ωB97X-D3(BJ) run on the gas-phase ligand exchange Si(CH3)4 + Si2H6 → SiH(CH3)3 + CH3SiH2SiH3 finished: entropy change of the reaction at 298 K and 1 bar = 28.9 J/(mol K), zero-point vibrational energy contribution to the heat of reaction = 2.4 kJ/mol
CCSD(T)//ωB97X-D3(BJ) run on ionizing electron–Sn(SH)₂ collision producing Sn(SH) + SH⁺ + 2e in the gas phase (remark: not checked against measurements) finished: reaction threshold energy from thermochemistry at 0 K = 13.43 eV
r2SCAN+rVV10 run on Ru_2 cluster on TiN(111) with F at 100% of the next-layer N sites, lowest-energy isomer located, incl. any surface reaction (remark: it reacts with the surface, and a lower structure may well be missing; an idealized termination) finished: shortest Ru-Ru internuclear distance in the cluster = 2.57 Å, nearest-neighbor distance to a surface F atom = 1.89 Å, total Bader charge of the cluster = -0.73 e, net Hirshfeld spin moment of the cluster = 0.0 Bohr magnetons, binding energy of the cluster to the surface, relative to the free cluster in the same frozen geometry (positive if bound) = 5.08 eV
transition-state theory on r2SCAN+rVV10 run on a-Si₂N₂O, reaction Si-N + H2O → Si-OH + H-N of one molecule with one Si-N bond, one site selected as typical, initial bond length 1.75 Å, attacked Si linked to 1 O and 3 N, leaving-group N to 3 Si at 87° and 134° to the bond being broken (remark: not checked against measurements; a learned potential made the glass; other bonds change too; may be several orders of magnitude too high; includes the molecule's move from another atom, where it may react more easily; the attacked bond doesn't fully break; no tunnelling or back reaction) finished: log10 of the first-order rate constant in s⁻¹ at 25 °C for a molecule adjacent to the bond = -25.4
HSE06 on r2SCAN geometries run on In-Ga-Zn oxide (amorphous, 1:3:2 metal atomic ratio), Ga atom (bonded to 4 O; 3.21 Å from the defect) at an O vacancy holding two H (charge +2; as one H on metal and a hydroxyl; the missing O was bonded to 2 Ga and 1 Zn; nearest metals Ga at 1.7 Å, Zn at 1.9 Å, Ga at 2.5 Å, Ga at 3.1 Å and In at 3.5 Å) (remark: such values missed their lab check; a learned potential made the glass; the sign means little, as η is near 1) finished: ⁷¹Ga quadrupole coupling constant (C_Q) = -18.9 MHz
ωB97M-V//ωB97X-D3(BJ) run on gaseous CrOBr3, name: tribromooxochromium finished: change in anion energy upon geometry optimization from the neutral structure = -0.43 eV
vdW-DF2 run on SiH₄ adsorbed on the bare (111) facet of Ni, coverage 1.20 per nm², reacted: split into SiH3 (on Ni) and H (on Ni), 1 Si-H bond opened (remark: the same calculation in r2SCAN+rVV10 missed its lab check) finished: reactive adsorption energy relative to the gas-phase molecule (negative = exothermic) = -0.82 eV
r2SCAN meta-GGA run on missing O atom with 2 H atoms added, near the boundary of amorphous HfO₂ on amorphous InGa₃Zn₂O₈, z = 2.0 Å into amorphous HfO₂, with z = 0 at interface 1 (remark: one site in one model; shallow levels aren't counted; the passivant doesn't stay bonded at the defect; includes a wider rearrangement of the stack) finished: most stable charge state over the full E_F range of the a-InGa₃Zn₂O₈ bandgap = 4 e
B2GP-PLYP-D3(BJ)//ωB97X-D3(BJ) run on gas-phase DEA pathway of WF₅(NH₂) with WF₅⁻ as the ionic fragment and NH₂ as the neutral fragment (remark: not checked against measurements) finished: reaction threshold energy from thermochemistry at 0 K = 1.16 eV
RPBE-D3//r2SCAN+rVV10 run on MeCHO adsorbed on hydroxylated monoclinic HfO2(-111), with 2.3 terminal OH and 2.3 bridging OH per nm², molecular adsorbate, areal density 0.76 nm⁻² (remark: not checked against measurements; a bond of the surface opens) finished: adsorption energy, negative when adsorption is favourable = -0.94 eV
r2SCAN on r2SCAN+rVV10 geometries run on polar o-phase (Pca21) HfO₂ (100) film with 6 layers of metal ions and vacuum on both sides, polar axis c, 1×2 cell, bare, doped with 1 Si for Hf per 51 Å² cell, dopants in the second cation layer (remark: not checked against measurements; the doped film is only metastable) finished: Si substitution energy referenced to α-cristobalite (taken up) and monoclinic HfO₂ (given off) = 0.384 eV per Si, change in vacuum-level discontinuity on dopant incorporation (surface near the dopants minus remote surface) = -0.20 eV
r2SCAN meta-GGA run on C54 TiSi2(001) / 3 atomic planes of N-terminated rock-salt TiN(111) / bcc Mo(110) junction, stack order bottom-up, domain matching of 7:18:20 surface cells, strains within 3.1%, in-plane rotations of close-packed directions of 15° and 0° across successive interfaces, axis convention a < b < c (remark: an idealized interface) finished: interface distance d_int between TiN and the bottom TiSi₂ = 1.61 Å, closest Si-N approach between the lower TiSi₂ and the TiN = 1.77 Å, closest Si-Ti approach between the lower TiSi₂ and the TiN = 2.79 Å, closest Ti-N approach between the lower TiSi₂ and the TiN = 1.94 Å, shortest Ti-Ti distance (between the lower TiSi2 and the TiN) = 2.74 Å